First-principles data

When TaCo4Si5 in P4/mmm (on the lattice of TaCo4Al5) is calculated with PET-OMat-S (machine-learned potential), the bulk modulus K is 140 GPa.
When AlFeGe in I4mm is calculated with r2SCAN, the bulk modulus K is 154 GPa.
When Al₆Ta₃Hf₂ in Cmmm is calculated with PET-OMAD-S (machine-learned potential), the bulk modulus K is 137 GPa.
We ran r2SCAN on CdLi₂SiS₂Se₂ in C2 and found that its bulk modulus K is 42 GPa.
We ran PBEsol on SrBaSbBr in R3m (lattice parameters set to BaSrSbI values) and found that its bulk modulus K is 16 GPa.
We ran r2SCAN on InNi₃Sc₄ in R-3m and found that its bulk modulus K is 103 GPa.
We ran PBEsol on Fe₂Y₄Mg₃ in P2/m and found that its bulk modulus K is 48 GPa.
We ran SevenNet-l3i5 (machine-learned potential) on Al₈Ga₄PtNiY₂ in I4/mmm and found that its bulk modulus K is 98 GPa.